First-principles data

crystal, space group, functional, remark, result
orthorhombic PbHfS3, #62, r2SCAN with spin–orbit coupling, -, undoped Seebeck coefficient at 900 K -287 μV/K
orthorhombic Ba3MgGe2, #72, r2SCAN with spin–orbit coupling, "The undoped crystal's own electrons and holes change the coefficient by 10 μV/K or more up to 10¹⁹ per cm³ at 600 K and up to 10²⁰ at 900 K, and the second set's often at heavier doping and lower temperature too. Those values, of which some even have their sign reversed, hang on the gap, and on giving electrons and holes the same relaxation time. r2SCAN usually makes a gap too narrow. HSE06 gives these bands a gap of 0.46 eV", intrinsic Seebeck coefficient along the a axis at 300 K -220 μV/K; intrinsic Seebeck coefficient along the a axis at 600 K -161 μV/K; intrinsic Seebeck coefficient along the a axis at 900 K -139 μV/K; intrinsic Sbb(300 K) -53 μV/K; intrinsic Sbb(600 K) -52 μV/K; intrinsic Sbb(900 K) -91 μV/K
monoclinic Ag2ZnIn2S5, #8, HSE06 with spin–orbit coupling, -, undoped Seebeck coefficient at 900 K -459 μV/K
cubic Cd3BeSe4, #215, r2SCAN with spin–orbit coupling, -, undoped Seebeck coefficient at 900 K -663 μV/K